DFT results

compound, space group, system, functional, remark, result
HfO₂, No. 29, "Ti substitutional on Hf, charge -2, spin 1, about C1 symmetry, nucleus: Hf with 7 O at 2.06 to 2.28 Å, 3.51 Å from the atom with the most spin", PBEsol on HSE06 geometries, the electron may be partly the host's own, spin density integrated over the atom's Voronoi cell 0.007 electrons
Ge–Si bond cleavage in GeH₂(SiH₃)-SiH₃ (a cluster model of SiGe) by OH⁻ in aqueous solution, -, "4 further explicit waters, etchant at 1 mol/L, an alternative to the lowest path found, associative path", LC-ωPBE-D3(BJ)/SMD//B3LYP-D4, this method missed its lab check; ωB97M-V's barriers for Ge and SiGe are far above those from measured etch rates, largest free energy barrier at 25 °C measured from the reactants or any preceding minimum 129.9 kJ mol⁻¹
β-Si₃N₄, -, "Ir substitutional on Si, charge 0, spin 1/2, about Cs symmetry, nucleus: N with 2 Si at 1.73 Å and 1 Ir at 2.03 Å, 2.03 Å from the atom with the most spin", PBEsol on HSE06 geometries, -, isotropic hyperfine parameter A_iso of ¹⁴N -0.08 MHz; nitrogen-14 anisotropic hyperfine parameter (A∥ − a)/2 3.21 MHz; e²Qq/h (¹⁴N) -3.02 MHz; spin density integrated over the atom's Voronoi cell 0.066 electrons
diamond cubic Si, No. 227, "Au on a lattice site paired with Se on a lattice site, charge +2, spin 1/2, about Cs symmetry, nucleus: Si with 4 Si at 2.34 to 2.37 Å, 6.08 Å from the atom with the most spin, mean of 2 alike", hybrid DFT (HSE06), the isotropic part lacks core polarization, A_iso(²⁹Si) -13.7 MHz; anisotropic ²⁹Si hyperfine constant b (A∥ = a + 2b) -4.69 MHz
SiO₂ on 4H-SiC(0001) and (000-1) (model 4), -, added F atom (bonded to 1 Si at 1.64 Å; 1.7 Å into the amorphous SiO2 from the interface at the Si face (0001) of 4H-SiC) at a regular C-C bond with added F (charge -1; 0.2 Å into the 4H-SiC from the interface at the Si face (0001) of 4H-SiC) in a stack, r²SCAN ΔSCF on HSE06 geometries, atoms' shifts narrowly missed their lab check; one small model of the interface; the passivant doesn't stay bonded at the defect, binding-energy separation between the F 1s core level and the 4H-SiC VBM (calibrated with one measured line) 683.22 eV
amorphous ternary oxide containing indium and zinc in a mole ratio of 1 to 1, -, "In atom (with a share of the trapped electrons; neighbours O at 2.15, 2.28, 2.28 and 2.30 Å; nearest metal In at 2.96 Å; 5.11 Å from the defect) at interstitial H (charge -1; as a hydroxyl; nearest metals Zn at 2.6 Å, Zn at 2.6 Å, In at 2.7 Å, In at 2.7 Å and Zn at 3.0 Å)", LAK on r²SCAN geometries, "such values missed their lab check, which had only other elements; a learned potential made the glass; it may ionize in a larger cell; metals trap two of the electrons, and in HSE06 such forms are almost never as stable as charge +1; includes a lasting rearrangement of the glass; the sign means little, as η is near 1", quadrupole coupling constant C_Q of ¹¹⁵In -195 MHz; EFG tensor asymmetry 0.98
"Si0.5Ge0.5(100)-(2×1), with one H on each dimer atom", -, "etch step (*Ge)2(*SiH)Ge• + Br2(g) → (*Ge)2(*SiH)GeBr + Br(g) (the dangling bond taking Br from Br2), 1.22 nm² cell", r²SCAN+rVV10, not checked against measurements; one random arrangement of the alloy; other bonds change too; the by-product is still bonded, desorption energy E_des of the volatile product 1.07 eV
GaSb, No. 216, "in shear on (111) along [1-10], other stresses relaxed", DFT (r2SCAN), this method missed its lab check, theoretical shear strength at the first true-stress peak 4.77 GPa; ideal-strength-to-shear-modulus ratio 0.167
AlCl₃ on the Al/Ir-terminated (110) surface of IrAl at an initial F coverage of 9.8 atoms nm⁻², -, 1.02 nm² cell, rev-vdW-DF2, this method missed its lab check on clean surfaces; the surface itself rearranges; the layer rearranges into a lower form than its reference; an adsorbed state may be short-lived; it may split as it lands; the layer has a lower arrangement that the search missed; the search may have missed a lower arrangement of the layer; may include a further rebuilding of the surface, adsorption energy (negative values indicate binding) -2.30 eV
Co, No. 225, "Cu solute atom at the (111) surface, unreconstructed, with the B step (close-packed, with a triangular microfacet), on the vicinal (332) surface with terraces 11.3 Å wide, one Cu per 7.3 Å of step, with Cu in place of a top-layer Co atom at the step's foot", DFT (PBEsol), -, μ(Cu) 0.1 μ_B
zircon-type ZrSiO₄, -, "interstitial Mn atom, in the growth that favours it most, with chemical potentials relative to the elements of -0.03 eV for Mn", r²SCAN with HSE06 band edges, a lower state may be missing; not checked against measurements, defect formation energy at mid-gap 2.03 eV
bimolecular gas-phase abstraction step SiCl₃ + MoCl₄ → SiCl₄ + MoCl₃, -, -, PBE0-D3(BJ)//ωB97X-D3(BJ), the same calculation in ωB97M-V missed its lab check on activation energies, quartet-path enthalpy barrier at 298 K measured from the separated reactants -18.0 kJ mol⁻¹
RhAl, No. 221, "V_Rh–S complex, S next to 8 Al and 5 Rh, including the vacancy's formation, S taken from H2S with release of H2, removed Rh referred to the pure element", r²SCAN+rVV10 on rescaled r²SCAN geometries, not checked against measurements, solution energy E_sol excluding zero-point energy 4.11 eV; E_sol incl. r2SCAN ZPE 4.01 eV
a-InGaZnO (In:Ga:Zn = 5:1:3), -, "O atom (bonded to 2 In and 2 Zn; to 1 In and 2 Zn without the defect; 2.61 Å from the defect) at an O vacancy with one H 3.7 Å away (charge +1; as H on metal; the missing O was bonded to 3 In and 1 Zn; the metals nearest to the vacant site are Zn at 1.6 Å, In at 2.1 Å, In at 2.6 Å, Zn at 3.0 Å and In at 3.0 Å)", DFT (r2SCAN), such values missed their lab check; a learned potential made the glass, ¹⁷O quadrupole coupling C_Q (eQV_zz/h) -2.18 MHz; EFG tensor asymmetry 0.64
BaZrO3, Pm-3m, "cleavage on the (100) plane, cubic perovskite structure, cut between atomic planes 2.10 Å apart, with Zr and O outermost on one side and Ba and O on the other", DFT (r2SCAN), on a k-mesh that may miss the band edges, calculated energy gap Eg with the separation across the cleavage plane rigidly increased by 0.15 Å 3.63 eV; calculated energy gap Eg with the separation across the cleavage plane rigidly increased by 0.3 Å 3.55 eV; calculated energy gap Eg with the separation across the cleavage plane rigidly increased by 0.45 Å 3.48 eV; calculated energy gap Eg with the separation across the cleavage plane rigidly increased by 0.6 Å 3.40 eV; calculated energy gap Eg with the separation across the cleavage plane rigidly increased by 0.8 Å 3.30 eV; calculated energy gap Eg with the separation across the cleavage plane rigidly increased by 1.05 Å 3.21 eV
bare Ge(100) slab with p(2×2) dimer buckling, -, "Cl atom (bonded to Ge of the surface) of reacted PCl3 (split into Cl2P (on Ge) and Cl (on Ge)), coverage 0.78 per nm²", r²SCAN on r²SCAN+rVV10 geometries, other products may be lower, "Bader effective charge of chlorine in the ground state -0.57 e; QTAIM charge of Cl in the presence of the core hole, including the hole's charge 0.07 e; change in adsorbate Bader electron population from the ground state to the core-hole state (overestimates electron transfer) 0.30"
InGaZnO₄ in the amorphous phase, -, "O atom (bonded to 3 In; 2.93 Å from the defect) at an O vacancy with one H 4.0 Å away (charge -1; as H on metal; the missing O was bonded to 1 In, 1 Ga and 1 Zn; the metals nearest to the vacant site are Ga at 1.4 Å, In at 1.7 Å, Zn at 2.2 Å, Zn at 3.3 Å and In at 3.5 Å)", LAK on r²SCAN geometries, "such values missed their lab check; a learned potential made the glass; metals trap two of the electrons, and in HSE06 such forms are almost never as stable as charge +1", ¹⁷O quadrupole coupling C_Q (eQV_zz/h) 6.08 MHz
an O vacancy with added NH near the interface of amorphous Al2O3 on amorphous SiO2, -, 0.6 Å into the amorphous Al2O3 from interface 1, DFT (r2SCAN), one site in one model; not checked against measurements, "binding energy (positive if bound) relative to a free NH radical, charge +1 before and after 5.32 eV; binding energy (positive if bound) relative to a free NH radical, charge 0 before and after 6.14 eV; binding energy of NH relative to the free radical (Fermi energy at the centre of the band gap of amorphous Al₂O₃, positive if favourable) 6.14 eV; binding energy relative to an isolated NH radical (positive if bound) with the Fermi level at the conduction band minimum of amorphous Al₂O₃ 6.14 eV"
a-InGaZnO (In:Ga:Zn = 3:1:1), -, "O atom (bonded to 2 In and 1 Ga; 3.71 Å from the defect) at an O vacancy (charge 0; the missing O was bonded to 2 In and 1 Ga; nearest metals In at 1.6 Å, Ga at 1.7 Å, In at 2.2 Å, In at 3.1 Å and Zn at 3.5 Å)", DFT (r2SCAN), not checked against measurements; a learned potential made the glass; with the core hole its sign may differ, initial-state O 1s binding energy relative to the average for oxygen in the defect-free film 0.21 eV; defect-induced initial-state shift in the O 1s binding energy of the same atom 0.06 eV
CH2CCHNH2 adsorbed on Al/Cu-terminated θ-CuAl2(101), -, -, r²SCAN+rVV10//rev-vdW-DF2, the same calculation in rev-vdW-DF2 missed its lab check on binding energies, adsorption free energy in the harmonic approximation at 200 °C and 10 Pa -1.17 eV; adsorption free energy in the harmonic approximation at 300 °C and 10 Pa -0.87 eV; adsorption free energy in the harmonic approximation at 400 °C and 10 Pa -0.57 eV
bare ZrN(100), -, "ordered monolayer of the phosphonic acid C12H27O3P (R-PO(OH)2 → RPO3H* + ½ H2, R = dodecyl), 4.77 molecules per nm², 1 per cell", rev-vdW-DF2, -, "number of gauche torsions along the tails, Ng 0 per cell; ⟨N_bonds⟩ (molecule–surface) 2 per molecule; mean O_ads–Zr_surf bond length 2.20 Å"
GaAl3P4, P-43m, "Cr on Al's site, an ordered alloy, with the pure elements as reservoirs", hybrid DFT (HSE06), a hybrid suits this metal reservoir poorly; not checked against measurements, defect formation energy at mid-gap 1.93 eV; stable charge state q at midgap EF 0.00 e; ΔEf(q = +1) with the Fermi energy at the VBM 1.48 eV; ΔEf(q = 0) with the Fermi energy at the VBM 1.93 eV; ΔEf(q = -1) with the Fermi energy at the VBM 3.21 eV
diamond (C), -, "Ge on a lattice site paired with interstitial C, charge +1, C1 but nearly Cs symmetry, local vibrational mode: the 2nd highest of 3 found about its light atoms", PBEsol at r²SCAN's lattice, -, harmonic wavenumber 1649 cm^-1
CdTe, F-43m, "interstitial H at the Te core of the 30° Shockley partial, Burgers vector 1/6⟨112⟩, line along ⟨110⟩, glide plane (111), lowest core structure found, one defect per 18.5 Å of line", DFT (r2SCAN), -, "dNN(H) at the dislocation core, q = +1 1.67 Å; Loewdin partial charge of the hydrogen atom at the dislocation core, for overall defect charge +1 0.00 e; distance of the lowest-energy site from the dislocation core centre, charge state +1 1.6 Å; ΔV/V (Voronoi) of its most favorable site in the clean core (q = +1) -1.8 %"